{"formula": "Li4In2SbAs", "sg": "P4/mmm", "xc": "DFT-PBE", "remark": "doubtful", "N(E) within ~0.2 eV of E_F [states/eV per atom]": 0.244}